Simulation summary

When Na1 O6 V1 W1 (No. 8) is calculated with hybrid DFT (HSE06), the computed direct band gap is 4.49 eV.